Computed values

SnSi (space group Pmma, no. 51) | PBEsol | density 4.590 g cm⁻³ | mean nearest-neighbour distance 2.544 angstrom | cell parameter a 4.244 angstrom | unit cell dimension b 4.157 angstrom | lattice constant c 12.04 angstrom | ⟨d_NN⟩ (Sn site, 4-fold coordination) 2.714 angstrom
Hg₂SSe (space group P3m1, no. 156), +2.4% biaxial strain parallel to (0001), zero out-of-plane strain | PBEsol (remark: without LO-TO splitting) | highest phonon wavenumber at q = 0 (without LO–TO splitting) 227 cm^-1
Sn₄S₂TeSe (space group Pm, no. 6), +2.4% biaxial strain parallel to (001), zero out-of-plane strain | rVV10 | mean nearest-neighbour distance 2.755 angstrom | minimum first-shell distance around S 2.673 angstrom | maximum first-shell S–neighbour separation r_max 2.748 angstrom
chalcopyrite-type zinc silicon phosphide, with the lattice vectors of ZnGeP₂ | HSE06@PBE | computed E_g^dir 2.181 eV; vs measured: unstrained ZnSiP2 (chalcopyrite, I-42d): smallest direct gap 2.96 eV (298 K, at Gamma)